First-principles data

1. Co4NiPtGa6 [I4/mmm], at 5 GPa: r2SCAN meta-GGA change in volume -2.408 %
2. BaPtInSn2 [Imm2, no. 44], +1.6% biaxial strain in the (001) plane: r2SCAN meta-GGA lowest optical phonon at the zone centre (negative if imaginary) 47.35 cm⁻¹
3. NbNi3 [Pm-3n, no. 223]: PET-OMat-S (machine-learned potential) formation energy -0.20 eV per atom; vs experiment: NbNi3 (δ): formation enthalpy -130 kJ/mol
4. PtSeS [P3m1, no. 156]: optB88-vdW (remark: doubtful: it includes the strain energy of another functional's geometry) energy of mixing from PtS2 and PtSe2 in the P-3m1 structure 11.40 meV/atom
5. Rh2PtIn [I4/mmm]: PET-MAD-S 1.6 (machine-learned potential) formation energy -0.25 eV per atom
6. CdZn2S2Se [C222, no. 21], +0.5% biaxial strain in the (001) plane: r2SCAN meta-GGA (remark: without LO-TO splitting) highest zone-center phonon 314 cm⁻¹
7. ordered Hg0.2Zn0.8Te [I-4m2, no. 119], +1.2% shear strain between [100] and [001]: r2SCAN meta-GGA (remark: without LO-TO splitting) highest zone-center phonon 194 cm⁻¹
8. MgHg4S4Se [R3m, no. 160], +1.6% biaxial strain in the (0001) plane, other dimensions held: r2SCAN meta-GGA lowest optical phonon at the zone centre (negative if imaginary) 19.38 cm⁻¹
9. BAl2As2Sb [Pm, no. 6]: DFT (PBEsol) lowest optical phonon at the zone centre (negative if imaginary) 63.75 cm⁻¹
10. Ba4AsTe2I [I4/mmm, no. 139], on the lattice of Ba4SbTe2I: r2SCAN meta-GGA lowest optical phonon at the zone centre (negative if imaginary) 40.29 cm⁻¹
11. Cs3CuF6 [P-1], at 6 GPa: PBEsol+U magnetic moment 0.20 μB per atom
12. indium(I) tetrafluoroborate (InBF4) [I-42m, no. 121]: DD-RSH-CAM calculated smallest direct gap 7.751 eV
13. Hf2CAl [R3m, no. 160]: HSE06 hybrid DFT (remark: doubtful: it includes the strain energy of another functional's geometry) formation energy -0.76 eV per atom
14. TaAg [P4/mmm]: r2SCAN meta-GGA volume 17.3 Å³ per atom
15. Ba2Ni3 [P-3m1, no. 164]: HISS volume 27.8 Å³ per atom
16. Cl3F [Cmc2_1, no. 36]: HSE06+D3 (remark: without LO-TO splitting) highest zone-center phonon 719 cm⁻¹